crystal & symmetry & case & theory & ionization potential [eV] \\
\hline
vacancy-ordered double perovskite cesium hexachlorostannate & Fm-3m & (111) facet, slab thickness = 18.6 Å & LDA & 6.97 \\